Calculated properties

borophosphosilicate glass with a 3:2:14 molar ratio of boron to phosphorus to silicon (model composition Si₂₈B₆P₄O₇₅), reaction P=O + H2 → P(H)-OH of one molecule with one P=O bond, at one 1.46 Å bond picked as typical, with the attacked P bonded to 4 O, and the double bond's O to 1 P; r2SCAN on r2SCAN+rVV10 geometries (remark: not checked against measurements; the glass is a bond-switching model); pre-reactive complex energy relative to the separated reactants (free molecule and empty glass): -0.01 eV
silicon-rich hydrogenated amorphous silicon nitride (SiN:H) with 13% H (modelled as Si52N56H16), reaction Si-Si + HCl → Si-Cl + H-Si of one molecule with one Si-Si bond, at one 2.41 Å bond picked as typical, with the attacked Si bonded to 1 H, 2 N and 1 Si, and the leaving Si to 3 N and 1 Si at angles of 107°, 110° and 111° to the bond; r2SCAN+rVV10 (remark: not checked against measurements; the glass is a bond-switching model); pre-reactive complex energy relative to the separated reactants (free molecule and empty glass): 1.55 eV